rev-vdW-DF2 gives the reaction cyclo[C(O)CCHCHCHCH]* → cyclo[CCCHCHCHCH]* + O* on Ir(100) (remark: this method missed its lab check) an Ea from the adsorbed reactant of 1.33 eV.

DFT (r2SCAN) predicts that an In atom (bonded to 6 O at 2.07 to 2.51 Å) in amorphous multicomponent oxide with In, Ga and Zn cations in a mole ratio of 3:2:1 (defect-free, quenched sample 4) (remark: such values missed their lab check, which had only other elements; a learned potential made the glass) has a nuclear quadrupole interaction constant C_Q(¹¹⁵In) of -322 MHz and a ηQ of 0.44.

r²SCAN ΔSCF on r²SCAN+rVV10 geometries gives a C atom (in C6H5CoO; bonded to H, 2 C and Co; one of 5 alike) of the adsorbed product of the step CoCp(CO)2 → Co(C5H5)(CO)* + CO* on clean (111) surface of platinum (coverage 0.94 per nm²) (remark: its lab check passed, but had no case like this; not fully relaxed in its magnetic state; the product may have lower forms) a C 1s core-level binding energy relative to EF (calibrated against one experimental peak) of 284.10 eV.

transition-state theory with Eckart tunneling on r²SCAN-D4//ωB97X-D3(BJ) gives the gas-phase protolysis NiCp2 + CH3SH → Ni(CH3S)Cp + CpH (remark: the same calculation in ωB97M-V missed its lab check on rates) a log10 k at 100 °C (high-pressure limit, k in cm³ molecule⁻¹ s⁻¹) of -20.5, a log10 k at 200 °C (high-pressure limit, k in cm³ molecule⁻¹ s⁻¹) of -19.0, a log10 k at 300 °C (high-pressure limit, k in cm³ molecule⁻¹ s⁻¹) of -18.0 and a log10 k at 400 °C (high-pressure limit, k in cm³ molecule⁻¹ s⁻¹) of -17.3.

r²SCAN+rVV10 + harmonic transition-state theory on rescaled r²SCAN geometries and vibrations predicts that P migration by the interstitial mechanism in TiAl3 in I4/mmm (on the way P takes a site of Al and pushes that atom out, in the fastest direction, along [001]) (remark: not checked against measurements; most of the impurity would be trapped at vacancies, so a measured diffusivity would be lower) has a log₁₀ D (D in m²/s) at 100 °C of -25.7, a log₁₀ D (D in m²/s) at 400 °C of -16.6, a log₁₀ D (D in m²/s) at 800 °C of -12.5, an Arrhenius activation energy Ea of diffusion at 400 °C of 1.49 eV and a log₁₀ of the diffusivity prefactor in m²/s at 400 °C of -5.5.

transition-state theory on rev-vdW-DF2 with r²SCAN+rVV10's prefactor gives a single Mg adatom on bare TiN(100) (remark: the same calculation in r2SCAN+rVV10 missed its lab check on barriers; the search for paths was incomplete; the program warned about an electronic state) a rate constant k_hop(25 °C) per path, easiest direction of 3.7e+09 s⁻¹, a rate constant k_hop(100 °C) per path, easiest direction of 1.7e+10 s⁻¹, a rate constant k_hop(250 °C) per path, easiest direction of 1e+11 s⁻¹ and a rate constant k_hop(400 °C) per path, easiest direction of 2.7e+11 s⁻¹.

r²SCAN+rVV10 predicts that magnesium cluster containing 4 atoms, supported on ruthenium(0001) (lowest flat-lying form) (remark: the program warned about an electronic state) has a shortest Mg-Mg distance in the cluster of 3.09 Å, a d_min(Ru_surf) of 2.57 Å, a net Bader charge of the cluster of 4.55 e, a sum of the Hirshfeld spin moments of the cluster atoms of 0.0 μB and a cluster–support adhesion energy, E_adh (gas-phase cluster fixed in the adsorbed geometry as reference, positive for binding) of 9.49 eV.

DFT (r2SCAN) gives Pca2₁ ZrO₂ with Sr on 6.25% and Nb on 12.5% of the cation sites (stress-free, one quasi-random Zr26Nb4Sr2O64 cell, uniform polarization reversal through the tetragonal structure) (remark: the same calculation in r2SCAN+rVV10 missed its lab check; the tetragonal structure is distorted; real films switch at far lower fields) an intrinsic coercive field from max. dE/dP along the path, forward switching of 6.9 MV/cm and an intrinsic coercive field for backward switching, from the steepest slope of the energy path of 15.4 MV/cm.